Simulation summary

Compound, Space group, Case, Functional, Remark, Result
(41-54) twin grain boundary in WC-structured MoP, -, -, r2SCAN meta-GGA, -, shortest Mo-Mo distance 2.82 Å; shortest Mo-P distance 2.34 Å; shortest P-P distance 2.22 Å
(0001) facet of LaF3, -, "top La atom (originally bonded to 9 F) carrying 3 I (the surface has 3 F fewer), 1.33 nm^2 surface supercell", r²SCAN+rVV10, -, Bader charge of the La atom 2.28 e; total Bader charge of the ligands -2.00 e; outward displacement of the La atom 0.06 Å; length of the La atom's shortest bond to the surface 2.40 Å; number of the La atom's remaining bonds to the surface 7
amorphous Al2O3 bearing 7.2 OH groups per square nanometer, -, "N atom (bonded to 3 C; one of 2 alike) of intact adsorbed 1,3-dimethylimidazol-2-ylidene, θ = 0.90 nm⁻²", PBEsol ΔSCF on r²SCAN+rVV10 geometries, "one small patch, and a learned potential made the glass; the surface is metastable, as it has a lower form", "core-level N 1s binding energy (from the vacuum level of the adsorbate-free surface, calibrated to one measured line) 406.75 eV"
wurtzite Al0.83Sc0.17N doped with 8.33% Ga on the cation sites, -, "zero external stress, single Al36Sc8Ga4N48 SQS cell, concerted ferroelectric switching via layered hexagonal geometry", r²SCAN+rVV10, this method missed its lab check; real films switch at far lower fields, intrinsic coercive field from the path's steepest slope (forward) 23.3 MV/cm; intrinsic coercive field from the path's steepest slope (backward) 23.1 MV/cm
cleavage of adsorbed SiH2OC(CF3)(CHC(CF3)(O)) into surface-bound hexafluoroacetylacetonate and SiH2 on the (0001) face of ruthenium, -, hfac: hexafluoroacetylacetonate, harmonic transition-state theory on r²SCAN+rVV10//rev-vdW-DF2, the same calculation in rev-vdW-DF2 missed its lab check on barriers, "log10 of the forward rate constant in s⁻¹ (200 °C) 8.6; log10 of the forward rate constant in s⁻¹ (300 °C) 9.4; log10 of the forward rate constant in s⁻¹ (400 °C) 10.0; log10 of the backward rate constant in s⁻¹ (300 °C, per site at unit coverages) 8.1"
wurtzite Al0.75Sc0.25N doped with 8.33% Y on the cation sites, -, "film orientation (0001), biaxial strain 0%, one Al32Sc12Y4N48 SQS, switching path: uniform, via layered hexagonal", r²SCAN+rVV10, this method missed its lab check; real films switch at far lower fields, intrinsic coercive field from the path's steepest slope (forward) 25.5 MV/cm; intrinsic coercive field from the path's steepest slope (backward) 24.0 MV/cm
Ir(CO)2* → Ir(CO)* + CO* reaction on silicon-terminated IrSi(011) (axes b < a < c), -, -, harmonic transition-state theory on rev-vdW-DF2, "this method missed its lab check on barriers; the barrier may be too low, as DFT didn't follow the whole path", "log10 of the forward rate constant in s⁻¹ (200 °C) -0.7; log10 of the forward rate constant in s⁻¹ (300 °C) 1.5; log10 of the forward rate constant in s⁻¹ (400 °C) 3.1; log10 of the backward rate constant in s⁻¹ (300 °C, per site at unit coverages) 6.3"
a-ZrSiO4, -, "reaction Si-O + H2O → Si-OH + H-O of one molecule with one Si-O bond, reaction at the bond whose TS lies lowest of those examined", r²SCAN+rVV10, "barely checked against measurements; a learned potential made the glass; probably about 0.2 eV too low, to judge by coupled cluster on molecules; the search is unsure in glasses with a metal; includes the molecule's move from another atom, where it may react more easily", activation barrier (from the molecule's lowest state beside the bond) 0.72 eV
amorphous Ga-Zn oxide (Ga:Zn = 2:1), -, "Ga atom (bonded to 5 O at 1.86 to 2.01 Å), defect-free, quenched sample 1", LAK on r²SCAN geometries, "such values missed their lab check; a learned potential made the glass; the sign means little, as η is near 1", quadrupole coupling C_Q of ⁷¹Ga -14.2 MHz
"vacancy-compensated Al-doped Pca2₁ ZrO2, Al on 6.25% of cation sites and vacancies on 1.56% of O sites", -, "(001)-oriented film at +1% biaxial strain, single Zr30Al2O63 special quasirandom structure", r²SCAN+rVV10, -, mean Born effective charge of Al 3.36 e; mean Born effective charge of Zr 5.32 e; mean Born effective charge of O -2.64 e
zinc-blende ZnS, F-43m, "vacancy of Zn next to interstitial H, in its lowest form at each charge", DD-r²SCAN, not checked against measurements, "lowest principal value of the elastic dipole (positive if it expands the crystal) (charge -1, Fermi level at the valence band top) -3.7 eV; middle principal value of the elastic dipole (positive if it expands the crystal) (charge -1, Fermi level at the valence band top) -1.6 eV; highest principal value of the elastic dipole (positive if it expands the crystal) (charge -1, Fermi level at the valence band top) -1.6 eV"
NiSi, Pnma, "Li on Ni's site, rich limits set by the pure elements or spontaneous vacancies, ignoring other compounds", optB86b-vdW on r²SCAN geometries, not checked against measurements, "solution energy (Ni-rich, Li from bulk Li) 1.62 eV; solution energy (Si-rich, Li from bulk Li) 0.64 eV"